Calculated properties

Within MACE-MPA-0 (machine-learned potential), tetragonal Al3GaP2As2 [I4/mmm] is found to have an elastic Debye temperature θD of 412.2 K.
orthorhombic RuAg6Ir2 intermetallic [Immm] was studied in SevenNet-l3i5 (machine-learned potential), where its elastic Debye temperature θD equals 180.3 K.
Within PET-OMAD-S (machine-learned potential), orthorhombic In3Ga2PSb4 [Imm2] is found to have an elastic Debye temperature θD of 215.5 K.
Within r²SCAN, orthorhombic Ba2LaAcO4I2 [Amm2] is found to have an elastic Debye temperature θD of 194.6 K.